Computed values

formula & symmetry & system & method & strain component in the direction normal to (0001) [%] \\
\hline
trigonal YbMg$_2$Sb$_2$ & No. 164 & (0001) plane strained biaxially by -1.5% & DFT (PBEsol) & 1.062 \\
trigonal ordered In$_{0.75}$Ga$_{0.25}$Te$_{0.5}$Se$_{0.5}$ & No. 156 & (0001) plane strained biaxially by +0.5% & PBE+D3(BJ) & -0.371 \\
trigonal NaAgCl$_2$ & No. 164 & (0001) plane strained biaxially by -0.75% & DFT (PBEsol) & 0.997 \\
hexagonal TaP (tantalum phosphide) & No. 187 & (0001) plane strained biaxially by +2.4% & DFT (PBE) & -1.634 \\
pilsenite (Bi$_4$Te$_3$) & - & (0001) plane strained biaxially by -1.5% & DFT (PBE) & 1.902 \\
hexagonal TaMoTe$_4$ & No. 187 & (0001) plane strained biaxially by +2.4% & rev-vdW-DF2 & -1.515 \\
CoPt2Ni & P3m1 & +3% biaxial strain in the (0001) plane & DFT (PBEsol) & -2.686 \\
trigonal ordered W$_{0.5}$Mo$_{0.5}$Al$_5$ & No. 149 & (0001) plane strained biaxially by +1% & DFT (PBE) & -0.423 \\
rhombohedral CrVO$_3$ & No. 155 & (0001) plane strained biaxially by +1% & DFT (PBE) & -1.031 \\
alpha-nickel(II) sulfide & No. 194 & (0001) plane strained biaxially by +2.4% & DFT (PBE) & -2.001 \\
In4PAs2Sb & R3m & -1.5% biaxial strain in the (0001) plane & DFT (PBE) & 0.860 \\
TaW4CN4 & P-6m2 & +3% biaxial strain in the (0001) plane & DFT (PBE) & -1.775 \\
rhombohedral Al$_4$Hf$_3$C$_6$ & No. 166 & (0001) plane strained biaxially by -0.75% & DFT (PBEsol) & 0.328 \\
hexagonal ZrNbN$_2$ & No. 187 & (0001) plane strained biaxially by +1.5% & DFT (PBE) & -0.757 \\
rhombohedral Ta$_4$WC$_5$ & No. 166 & (0001) plane strained biaxially by +0.75% & DFT (PBE) & -0.600 \\
hexagonal ordered W$_{0.5}$Mo$_{0.5}$O$_2$ & No. 187 & (0001) plane strained biaxially by -1% & PBE+D3(BJ) & 0.343 \\
trigonal Bi$_5$SbSe$_2$Te$_7$ & No. 156 & (0001) plane strained biaxially by +1% & r2SCAN+D3(BJ) & -1.139 \\
hexagonal ordered Ta$_{0.5}$Nb$_{0.5}$Co$_3$ & No. 187 & (0001) plane strained biaxially by +1.2% & DFT (PBEsol) & -0.716 \\
TaMoSe4 & P-6m2 & +2% biaxial strain in the (0001) plane & PBE+D3(BJ) & -1.598 \\
hexagonal BaAlSi & No. 187 & (0001) plane strained biaxially by -1% & DFT (r2SCAN) & 0.514 \\
rhombohedral Cd$_3$SSe$_2$ & No. 146 & (0001) plane strained biaxially by +1% & DFT (r2SCAN) & -0.918 \\
YBiTe3 & R3m & +0.8% biaxial strain in the (0001) plane & PBE+D3(BJ) & -0.643 \\
rhombohedral RuCo$_2$Ni$_2$Si$_{10}$ & No. 160 & (0001) plane strained biaxially by +3.6% & DFT (PBEsol) & -2.891 \\
hexagonal LiCuS & No. 194 & (0001) plane strained biaxially by +1% & DFT (PBE) & -0.905 \\
trigonal ordered In$_{0.75}$Ga$_{0.25}$Se$_{0.75}$S$_{0.25}$ & No. 156 & (0001) plane strained biaxially by -1.5% & PBE+D3(BJ) & 0.893 \\
rhombohedral KBiTe$_2$ & No. 166 & (0001) plane strained biaxially by +1.6% & DFT (PBE) & -1.368 \\
trigonal Na$_2$SO & No. 157 & (0001) plane strained biaxially by -1% & DFT (PBE) & 0.491 \\
trigonal Ta$_2$Nb$_2$CN$_3$ & No. 156 & (0001) plane strained biaxially by +1.5% & DFT (PBE) & -0.761 \\
Nb6WC2N5 & P3m1 & +0.5% biaxial strain in the (0001) plane & DFT (PBEsol) & -0.192 \\
rhombohedral Mg$_3$Al$_2$O$_6$ & No. 160 & (0001) plane strained biaxially by +1.6% & DFT (PBEsol) & -1.116 \\
rhombohedral WC (tungsten carbide) & No. 160 & (0001) plane strained biaxially by -3.6% & rev-vdW-DF2 & 2.531 \\
rhombohedral Mo$_6$PbS$_8$ & No. 148 & (0001) plane strained biaxially by -1.5% & DFT (PBEsol) & 0.822 \\